Simulation summary

When zinc blende ZnO doped with Ga on 12.5% of cation sites, charge-compensated by cation vacancies on 6.25% of cation sites (zero stress, one Zn₃₉Ga₆O₄₈ special quasirandom structure (SQS)) is calculated with HSE06 on r²SCAN+rVV10 geometries (remark: not checked against measurements), the energy difference from the wurtzite phase, E − E_wurtzite is 30.9 meV per formula unit.
We ran r²SCAN+rVV10 on zinc blende AlN with Mg on 25% of the cation sites and Zr on 25% of the cation sites (stress-free, one quasi-random Al24Mg12Zr12N48 cell) (remark: not checked against measurements) and found that its energy difference from the wurtzite phase, E − E_wurtzite is -30.8 meV per formula unit.
We ran r²SCAN on zinc blende AlN with C on 4.17% of the anion sites and O on 4.17% of the anion sites (Al₄₈C₂N₄₄O₂ supercell, zero stress) (remark: not checked against measurements) and found that its energy difference from the wurtzite phase, E − E_wurtzite is 48.8 meV per formula unit.
When (Be, Si)-codoped GaN in the rocksalt structure (12.5% and 12.5% of cation sites, respectively) (zero stress, one Ga₃₆Be₆Si₆N₄₈ special quasirandom structure (SQS)) is calculated with GGA-PBEsol (remark: the same calculation in r2SCAN+rVV10 missed its lab check), the energy difference from the wurtzite phase, E − E_wurtzite is 817.2 meV per formula unit.
We ran DFT-LDA on layered hexagonal (held flat) ZnO with Al on 8.33% of the cation sites and compensating vacancies on 4.17% of the cation sites (stress-free, one quasi-random Zn42Al4O48 cell) (remark: not checked against measurements) and found that its energy difference from the wurtzite phase, E − E_wurtzite is 90.5 meV per formula unit.
When Be-Hf co-doped h-BN-like GaN (25% Be, 25% Hf of cation sites), constrained to be planar (zero stress, one Ga₂₄Be₁₂Hf₁₂N₄₈ special quasirandom structure (SQS)) is calculated with HSE06 on r²SCAN+rVV10 geometries (remark: not checked against measurements), the energy difference from the wurtzite phase, E − E_wurtzite is 219.7 meV per formula unit.
When Zn/O co-substituted zinc-blende AlN with cation-site Zn and anion-site O fractions of 4.17% and 4.17% respectively (zero stress, one Al₄₆Zn₂N₄₆O₂ special quasirandom structure (SQS)) is calculated with r²SCAN+rVV10 (remark: not checked against measurements), the energy difference from the wurtzite phase, E − E_wurtzite is 43.7 meV per formula unit.
We ran r²SCAN+rVV10 on rock salt AlN with Dy on 25% of the cation sites (stress-free, one quasi-random Al36Dy12N48 cell) (remark: this method missed its lab check) and found that its energy difference from the wurtzite phase, E − E_wurtzite is 368.0 meV per formula unit.
When zinc blende AlN co-doped with 16.7% Mg and 16.7% Ge on the cation sites (zero stress, one Al₃₂Mg₈Ge₈N₄₈ special quasirandom structure (SQS)) is calculated with DFT-LDA (remark: not checked against measurements), the energy difference from the wurtzite phase, E − E_wurtzite is 19.2 meV per formula unit.
When rock salt Al0.75Sc0.25N with Zn on 8.33% of the cation sites and Hf on 8.33% of the cation sites (stress-free, one quasi-random Al28Sc12Hf4Zn4N48 cell) is calculated with GGA-PBEsol (remark: the same calculation in r2SCAN+rVV10 missed its lab check), the energy difference from the wurtzite phase, E − E_wurtzite is 34.2 meV per formula unit.
We ran HSE06 on r²SCAN+rVV10 geometries on rock salt GaN with Mg on 12.5% of the cation sites and Ge on 12.5% of the cation sites (stress-free, one quasi-random Ga36Mg6Ge6N48 cell) (remark: the same calculation in r2SCAN+rVV10 missed its lab check) and found that its energy difference from the wurtzite phase, E − E_wurtzite is 764.7 meV per formula unit.
We ran GGA-PBEsol on rock salt GaN with Be on 16.7% of the cation sites and Zr on 16.7% of the cation sites (stress-free, one quasi-random Ga32Be8Zr8N48 cell) (remark: the same calculation in r2SCAN+rVV10 missed its lab check) and found that its energy difference from the wurtzite phase, E − E_wurtzite is 519.8 meV per formula unit.
We ran r²SCAN+rVV10 on zinc-blende ZnO doped with 8.33% Li on the cation sublattice and compensated by 4.17% vacancies on the O sublattice (zero stress, one Zn₄₄Li₄O₄₆ special quasirandom structure (SQS)) (remark: not checked against measurements) and found that its energy difference from the wurtzite phase, E − E_wurtzite is 17.6 meV per formula unit.
We ran DFT-LDA on sphalerite-structure Zn₀.₆₇Mg₀.₃₃O:Sr (16.7 at.% of cations) (zero stress, one Zn₂₄Mg₁₆Sr₈O₄₈ special quasirandom structure (SQS)) (remark: not checked against measurements) and found that its energy difference from the wurtzite phase, E − E_wurtzite is 31.8 meV per formula unit.
When zinc blende AlN co-doped with 6.25% Mg and 2.08% Mo on the cation sites (zero stress, one Al₄₄Mg₃MoN₄₈ special quasirandom structure (SQS)) is calculated with r²SCAN+rVV10 (remark: not checked against measurements), the energy difference from the wurtzite phase, E − E_wurtzite is 40.2 meV per formula unit.
We ran r²SCAN on zinc blende AlN co-doped with 4.17% Sr and 4.17% Si on the cation sites (zero stress, one Al₄₄Sr₂Si₂N₄₈ special quasirandom structure (SQS)) (remark: not checked against measurements) and found that its energy difference from the wurtzite phase, E − E_wurtzite is 66.8 meV per formula unit.
We ran DFT-LDA on zinc blende GaN co-doped with 4.17% Sr and 4.17% Ge on the cation sites (zero stress, one Ga₄₄Sr₂Ge₂N₄₈ special quasirandom structure (SQS)) (remark: not checked against measurements) and found that its energy difference from the wurtzite phase, E − E_wurtzite is 28.8 meV per formula unit.
When layered hexagonal (held flat) Zn0.67Mg0.33O with Sr on 4.17% of the cation sites (stress-free, one quasi-random Zn30Mg16Sr2O48 cell) is calculated with r²SCAN (remark: not checked against measurements), the energy difference from the wurtzite phase, E − E_wurtzite is 66.8 meV per formula unit.